DFT results

We ran DFT-PBEsol on TiIrSi2(010) surface (space group P2_1/m) (6.0 Å film) and found that its surface formation energy is 1.66 J/m2. We ran DFT-PBEsol on the (100) surface of epsilon-Cu3Sn (space group Pmmn) (8.5 Å film) and found that its surface formation energy is 1.07 J/m2. We ran PET-OMat-S (machine-learned potential) on Y2PtZn(110) surface (space group P4/mmm) (12.6 Å film) and found that its surface formation energy is 0.95 J/m2. When Ta5WC6(010) surface (space group Cmmm) (6.7 Å film) is calculated with PET-OMAD-S (machine-learned potential), the surface formation energy is 1.58 J/m2. When NiAs-type nickel antimonide(11-20) surface (3.9 Å film) is calculated with PET-OMat-S (machine-learned potential), the surface formation energy is 0.75 J/m2. When rock-salt sodium fluoride(001) surface (13.9 Å film) is calculated with revPBE+D3(BJ), the surface formation energy is 0.60 J/m2. We ran PET-OMat-S (machine-learned potential) on the (110) surface of RuNiAgAl2 (space group I4mm) (8.4 Å film) and found that its surface formation energy is 1.64 J/m2. When Na2Au(101) surface (space group I4/mcm) (4.3 Å film) is calculated with PET-OMAD-S (machine-learned potential), the surface formation energy is 0.40 J/m2. We ran DFT-PBEsol on In2Ga2AlP5(010) surface (space group Cm) (6.0 Å film) and found that its surface formation energy is 0.85 J/m2. When pyrite-type rhodium ditelluride(001) surface (6.4 Å film) is calculated with DFT-PBEsol, the surface formation energy is 0.65 J/m2. When rock-salt indium(III) phosphide(110) surface (space group Fm-3m) (3.9 Å film) is calculated with PET-OMat-S (machine-learned potential), the surface formation energy is 0.39 J/m2. In experiments on InP (F-43m), the surface energy is 0.86 J/m² (single crystal, (110) face, indentation bend fracture). We ran DFT-PBEsol on NiAs-type chromium monotelluride(10-10) surface (14.0 Å film) and found that its surface formation energy is 0.61 J/m2.